1. reduced-density amorphous InGaZnO₄ (ρ = 5.24 g cm⁻³), Ga atom (bonded to 5 O; 3.06 Å from the defect) at interstitial H (charge +1; as a hydroxyl; nearest metals In at 2.6 Å, In at 2.6 Å, In at 2.9 Å, Ga at 3.1 Å and In at 3.1 Å): r²SCAN (remark: not checked against measurements; a learned potential made the glass; without the cell's charged background, about 0.2 eV higher per unit of positive charge; with the core hole its sign may differ) Ga 1s binding energy shift in the initial-state approximation, relative to the Ga mean in the pristine film -0.30 eV, defect-induced initial-state shift in the Ga 1s binding energy of the same atom 0.07 eV